Simulation summary

| Compound | Symmetry | System | Functional | Remark | Result |
|---|---|---|---|---|---|
| NaSeO4 | P-1 | using the NaSO4 cell parameters | HSE06+BSE | - | binding energy of the lowest Q = 0 exciton 2.908 eV; lowest bright exciton energy 4.535 eV; energy at which optical absorption first reaches 10 per micrometre 4.743 eV; R(589 nm) 7.272 %; refractive index n (λ = 589 nm) 1.738 |
| Ti2SnSSe5 | P3m1 | - | r2SCAN+D3(BJ) | - | formation energy -1.03 eV/atom |
| ScInO3 | P63/mmc | - | PBEsol | - | volume 12.8 Å^3/atom |
| V3Ag | Pm-3m | - | PBEsol | - | formation energy 0.34 eV/atom |
| CuCl2 | - | two-dimensional structure, +2.4% in-plane uniaxial strain perpendicular to the shortest lattice vector, other dimensions fixed | HSE03 | doubtful: this k-mesh is coarse for a metal | E_vac − E_VBM 7.78 eV |
| In3AlGa2As3Sb3 | P31m | - | PBEsol | - | bulk modulus 54 GPa |
| Ga5Al2As5Sb2 | R3m | uniaxially strained by +4.5% along [0001], zero transverse strain | SG4 | - | energy relative to the unstrained structure 18.11 meV per atom; uniaxial stress (tension positive) 5.245 GPa |
| Ba2OPo | P4/nmm | - | PET-MAD-S 1.6 (machine-learned potential) | - | bulk modulus 40 GPa |
| ZrHfSe2Te2 | P2/m | uniaxial [100] strain of +1.5% | r2SCAN+rVV10 | - | volume 28.8 Å^3/atom |
| ZrRuCoGe | P42/mmc | - | r²SCAN | - | crystallographic density D_x 9.163 g/cm³; average nearest-neighbour interatomic distance 2.671 Å |
| CuAg2VS3Se | Cm | - | r2SCAN0 | - | theoretical E_g 2.60 eV |
| In2Al3AsP4 | R3m | - | PBEsol | - | CBM effective mass 0.35 mₑ |
| CsFe2As2 | I4/mmm | - | r²SCAN | doubtful | formation energy -0.23 eV/atom |
| Al7PAs2Sb4 | R3m | - | GW (G₀W₀@r2SCAN) | - | theoretical E_g 1.34 eV |
| Ir7Ga | Fm-3m | - | HSE06 | doubtful: it includes the strain energy of another functional's geometry | formation energy -0.13 eV/atom |
| MgCdSe2 | P4/mmm | - | PBEsol | - | near-Fermi-level density of states (DOS, window half-width ≈ 0.2 eV) 0.150 states/eV per atom |
| SrCdF4 | I41/a | - | SevenNet-l3i5 (machine-learned potential) | - | elastic stiffness coefficient c11 95.71 GPa; elastic stiffness coefficient c12 40.96 GPa; elastic stiffness coefficient c13 21.28 GPa; elastic stiffness coefficient c33 72.89 GPa; elastic stiffness coefficient c44 13.44 GPa |
| La3Co2O7 | Cmcm | - | r²SCAN | - | theoretical E_g sampled on the k-grid (possibly larger than the full-zone gap, set to 0 when less than 0.1 eV) 0.00 eV |
| RhAgIr6 | P4/mmm | - | HSE12s | - | theoretical E_g 0.00 eV |
| AlBSb2 | R3m | +0.75% (10-10) biaxial strain | PBEsol | - | volume 23.6 Å^3/atom |
| V4C2GaSn | P-6m2 | - | AM05 | doubtful: it includes the strain energy of another functional's geometry | formation energy -0.48 eV/atom |
| Ti2MnCoSb2 | R3m | - | SevenNet-0 (machine-learned potential) | without LO-TO splitting | top zone-centre optical mode 217 cm-1 |
| InAl6P7 | R3m | - | r²SCAN | - | CBM effective mass 0.34 mₑ |
| VFe2Al | Fm-3m | - | PBEsol | without LO-TO splitting | top zone-centre optical mode 390 cm-1 |